Calculated properties

Crystal  Symmetry  System  Method  Remark  Result
Si3Ge in the P-4m2 structure with 4.17% B occupancy of the Si sublattice (1.5×10²¹ cm⁻³)  -  ordered alloy, periodic array of neutral dopants, site beside 4 Si, at the undoped r2SCAN lattice, site symmetry -42m, no spin-orbit coupling  TASK on r²SCAN geometries  the same calculation in HSE06 missed its lab check; another form is close in energy, and other methods may prefer it  calculated band gap change of the undoped host at the same hole concentration in a jellium background 0.034 eV; hole optical effective mass (undoped host, same hole concentration, jellium background) 0.345 m0; unscreened intraband plasma energy ħω_p of the undoped host cell charged with an equal number of holes in jellium 2.45 eV
CH3CCHC(CH2)O(ads) → CH2CCHC(CH2)O(ads) + H(ads) on the Mo(110) surface  -  -  r²SCAN+rVV10//rev-vdW-DF2  not checked against measurements  surface reaction energy ΔE, each adsorbate in its own cell -0.21 eV
gas-phase reaction Al(Me-amd)I2 → AlI2 + Me-amd  -  Me-amd: N,N'-dimethylacetamidinate  a collision-limit estimate on ωB97M-V//PBE0-D3(BJ) with Lindemann falloff  not checked against measurements  log10(k_max / s⁻¹) at 300 °C in 100 Pa N2, with k_max an upper bound on the rate constant -25.9
organosilicate glass (SiCOH) with CH2 as a quarter of its bridges (modelled as Si32C16O48H32)  -  one CH4 molecule, at one cell's lowest site, centred 2.5 Å from the nearest atom of the undisturbed glass, closest contact H to H 2.32 Å  rev-vdW-DF2 on r²SCAN+rVV10 geometries  not checked against measurements; the glass is a bond-switching model  gas insertion energy E_ins (w.r.t. the free gas, negative for binding) -0.27 eV
Ni(111) with adsorbed CH2C(O)NC  -  -  rev-vdW-DF2  -  shortest interfacial C–Ni bond, adsorbate C to surface Ni 1.85 Å; shortest interfacial N–Ni bond, adsorbate N to surface Ni 2.10 Å; shortest interfacial O–Ni bond, adsorbate O to surface Ni 1.95 Å; d_max(C-N) within the adsorbate 1.44 Å; internal C-C bond length of the adsorbate 1.43 Å; d(C–H) in the adsorbate 1.09 Å
amorphous HfO2 with 6.7 OH per nm²  -  O atom (bonded to H and O; accepting an H bond from O, donating an H bond to O) of intact adsorbed H2O2, coverage 0.84 per nm²  r²SCAN on r²SCAN+rVV10 geometries  one small patch, and a learned potential made the glass; less sure, as electrons probably drifted into a level that the hole pulls down  net Bader charge of the core-ionized oxygen atom, core-hole charge included -0.43 e; gain in QTAIM electron population of the adsorbate due to the core hole (exaggerates the charge transfer) 0.33
neutral Xe atom interacting with a neutral La atom in vacuum  -  lowest-lying state found, measured from the free-atom dissociation limit  scalar-relativistic CCSD(T)  not checked against measurements  interaction energy at a separation of 1.8 Å 25.83 eV; interaction energy at a separation of 2 Å 13.48 eV; interaction energy at a separation of 2.2 Å 7.050 eV; interaction energy at a separation of 2.4 Å 3.690 eV; interaction energy at a separation of 2.6 Å 1.838 eV; interaction energy at a separation of 2.8 Å 0.893 eV
a-SiO2 surface at a coverage of 4.1 OH/nm²  -  band of the bend of OH bonded to Si (mixed with the Si-O stretch of OH bonded to Si; the 3rd highest in wavenumber of 4 such; 2 modes per cell), 1.5 nm² surface cell  rev-vdW-DF2  not checked against measurements; one small patch, and a learned potential made the glass  IIR per cell (E ⊥ surface) 220 km/mol
amorphous indium-gallium-zinc oxide with a cation ratio of In:Ga:Zn = 2:1:2  -  -  DD-PBE0  a learned potential made the glass  high-frequency relative permittivity (ε∞) 3.77
atomic O adsorbate on the Cu(111) slab  -  O coverage 2.0 atoms/nm², lowest-energy site  rev-vdW-DF2  -  O local vibrational mode (LVM) frequency, lowest of three, host frozen 366 cm^-1; wavenumber ν̃ of the second highest of three localised oxygen vibrations in a static lattice 372 cm^-1; highest of the three vibrational frequencies of O (host atoms fixed) 444 cm^-1
Si0.5Ge0.5(100), with OH on each dimer's Si and H on its Ge, on alternate sides of the row  -  recoil ejection of OH from the surface, T = 0 K, supercell area 1.22 nm², one trajectory following a 5.792 eV outward normal recoil of the whole OH species, with its O atom 0.57 Å deeper than the topmost atom and 1 O–Si bond to the surface  r²SCAN molecular dynamics  -  net rise of the OH over the first 6.97 fs 0.53 Å; net rise of the OH over the first 15.38 fs 1.04 Å; net rise of the OH over the first 25.88 fs 1.52 Å; net rise of the OH over the first 40.88 fs 2.03 Å; net rise of the OH over the first 58.88 fs 2.51 Å
OH-terminated a-MoO3 (4.1 OH/nm²) as a model for molybdenum native oxide  -  MoO2Cl2 adsorbed on a full inhibitor layer of 3-hexyne (bound by hexyne + H* → C6H11*; 2.7 per nm²), surface cell area 1.46 nm²  transition-state theory on HSE06-D3(BJ)//r²SCAN+rVV10  not checked against measurements; one patch of a glass that a learned potential made; with estimated vibrations  activation energy of non-dissociative desorption at 400 °C (Arrhenius) 0.67 eV; log10(k_des/s⁻¹) for molecular desorption at 250 °C 11.6; log10(k_des/s⁻¹) for molecular desorption at 400 °C 13.1
TaN(100) (cubic, clean, distorted)  -  surface Ta atom (bonded to 5 N, and to P of the adsorbate; 0.6 Å below the adsorbate-free surface's top heavy atom) beside intact adsorbed PH3, areal coverage of 0.65 per square nanometer  r²SCAN ΔSCF on r²SCAN+rVV10 geometries  its lab check passed, but had no case like this; the thin slab distorts; the surface is metastable, as it has a lower form; the slab is probably too thin, so it may be 0.4 eV off; its calibration, in a metal, may not carry over  Ta 4f7/2 BE (vs. EF, one-point calibration to experiment) 23.80 eV
the gas-phase addition MoO2Br2 + BH3 → MoH(O)(BH2O)Br2  -  -  CCSD(T)//ωB97X-D3(BJ)  not checked against measurements; its basis overbinds saddles with such heavy atoms, so the barrier is probably too low  ΔHTS (298 K, singlet, step 2 of 2, vs. separated reactants) -45.1 kJ/mol
the aqueous reaction HCl + Ta(O)(OH)2(NHTa(O)(OH)2) → Ta(O)(OH)2(NH2) + Ta(O)Cl(OH)2  -  undissociated molecules at 1 mol/L in pure water, no explicit solvent  DLPNO-CCSD(T)/CBS//B3LYP-D4 plus ωB97M-V/SMD solvation  checked against only a few measurements  reaction free energy at 25 °C -71.9 kJ/mol
gas-phase silyl-transfer TS leading from the reactants WBr5 and SiH4 to the products W(SiH3)Br4 and HBr  -  on the doublet surface  ωB97X-D3(BJ)  a structure keeps a stray imaginary mode  r(H–Br) for the bond being formed 1.46 Å; Mayer bond order of the developing hydrogen–bromine bond 0.78
reaction dmbd* → CH3C(CH)C(CH2)CH3* + H* on Ru(10-15)  -  dmbd: 2,3-dimethylbutadiene  harmonic transition-state theory on RPBE//rev-vdW-DF2  -  log10(k1/s⁻¹), forward step, T = 200 °C 5.3; log10(k1/s⁻¹), forward step, T = 300 °C 6.7; log10(k1/s⁻¹), forward step, T = 400 °C 7.7; log10 of the backward rate constant in site⁻¹ s⁻¹ at 300 °C and unit coverages 9.4; log10 of the reactive uptake coefficient per gas-surface collision at T = 300 °C 0.0
neutral Xe atom interacting with a neutral Au atom in vacuum  -  vs. Ecm, classical scattering on the repulsive part of V(r), lowest state found  scalar-relativistic CCSD(T)  not checked against measurements; less sure, as one determinant describes the pair poorly  MTCS at 1000 eV 2.31 Å²; MTCS at 3000 eV 1.29 Å²
O_i defect in amorphous In-Ga-Zn oxide, cation ratio In:Ga:Zn = 1:3:6  -  site relaxing to a peroxide at q = 0, d(O–Zn) = 1.96, 1.98 Å on the first O and 2.01, 2.07 Å on the second, EF = E_CBM, μ_O = ½E(O2)  HISS  a learned potential made the glass; not checked against measurements, and a related check on crystals missed; one site in one model; includes a lasting rearrangement of the glass  formation energy in charge state 0 0.76 eV
Al3Sc  Pm-3m  Mn on Sc's site  DFT-PBEsol  not checked against measurements  formation energy relative to the most stable Mn site in the extreme Al-rich limit, where a native defect has zero formation energy 0.00 eV; formation energy relative to the most stable Mn site in the extreme Sc-rich limit, where a native defect has zero formation energy 2.15 eV; defect formation energy relative to the lowest-energy Mn site, with chemical potentials halfway between their extremes 0.46 eV
disordered RuO2 adlayer on Ru(0001) with surface OH coverage of 3.8 per nm² (model of native RuOx on Ru)  -  full inhibitor layer of acetylacetone (enol) (bound by Hacac + OH* → C5H7O2* + H2O), A = 1.57 nm², θ = 2.5 molecules nm⁻²  r²SCAN+rVV10  one patch of a glass that a learned potential made; sensitive to the site  mean surface-adsorbate O-Ru bond length 2.07 Å; mean Bader charge of the largest adsorbed fragment of a molecule -0.52 e; supercell dipole moment change from the uninhibited surface, positive when the positive end points to the vacuum 1.39 e Å
Te-site-doped 2H-MoTe2 (P63/mmc) with an atomic ratio As/(Te + As) of 2.08% (5.4×10²⁰ cm⁻³)  -  neutral dopants periodically arranged in the layered bulk, cell fixed to the undoped r2SCAN+rVV10 one, spin-orbit interaction omitted  TASK on r²SCAN+rVV10 geometries  the same calculation in HSE06 missed its lab check  Burstein–Moss shift ΔEBM (undoped host, rigid bands, same hole concentration) 0.100 eV; rigid-band m*_opt of the dopant-free host at matched hole concentration 1.13 m0; ħω_p (unscreened, undoped host in the RBA, equal hole density) 0.813 eV
adsorbate-free Rh(111)  -  surface Rh atom (bonded to 9 Rh, and to Cl of the adsorbate; 0.1 Å above the adsorbate-free surface's top heavy atom; one of 4 alike) beside intact adsorbed TaCl5, areal coverage of 1.01 per square nanometer  r²SCAN+rVV10  -  smallest bond length d(Rh–Rh) 2.65 Å; largest bond length d(Rh–Rh) 2.73 Å; substrate–adsorbate bond distance d(Rh–Cl) 2.52 Å
H-terminated Si(111) with one H per top-layer Si atom  -  etch step (*Si)3SiH + HF(g) + NH3(g) → (*Si)3SiF + H2(g) + NH3(g) (HF replacing H, with NH3 as the proton's relay), 1.15 nm² supercell  HSE06-D3(BJ)//r²SCAN+rVV10  not checked against measurements  total adsorption energy of both molecules before reaction, negative if bound -0.82 eV; overall reaction energy, separated reactants to separated products -0.84 eV; reaction energy to the adsorbed products, referenced to the separated reactants, excluding desorption -1.09 eV; E_des,total (both gaseous products) 0.25 eV